Simulation summary

rVV10 run on hexagonal Al1 B5 N6 (P-62m, no. 189) finished: bulk modulus = 124 GPa
r²SCAN run on tetragonal ordered Hf0.5Zr0.5O2 (I41/a, no. 88) finished: calculated band gap = 4.9 eV